Calculated properties

[HISS] interstitial O near the interface of Al2O3 on cation-terminated In0.5Ga0.5As(001), 3.0 Å into the In0.5Ga0.5As from interface 2, the lower cation-terminated (001) face of In0.5Ga0.5As against Al2O3, bonded to 1 As + 1 Ga at charge 0, bonded to 2 Al + 1 Ga at charge -2 (remark: one site in one model; one charge is only metastable; its depth differs with its charge; the same calculation in HSE06 missed its lab check): ε(0/-2) − E_VBM, In₀.₅Ga₀.₅As = 1.12 eV
[HISS] Ga vacancy near the interface of coherently strained In₀.₅Ga₀.₅As on InP(001), d = 2.3 Å from interface 1 into In₀.₅Ga₀.₅As, NN: 4 As (remark: one site in one model; the same calculation in HSE06 missed its lab check): ε(-2/-3) − E_VBM, In₀.₅Ga₀.₅As = 0.71 eV
[TASK] an As vacancy near the interface of pseudomorphic In0.5Al0.5As on In0.5Ga0.5As(001), 6.6 Å into the In0.5Ga0.5As from interface 1, at a site bonded to 2 Ga + 2 In (remark: one site in one model; one charge is only metastable; the defect moves or rebonds away from this site; not converged with the cell's size; the same calculation in HSE06 missed its lab check): ε(-1/-3) − E_VBM, In₀.₅Ga₀.₅As = 1.04 eV, ε(-2/-3) − E_VBM, In₀.₅Ga₀.₅As = 0.96 eV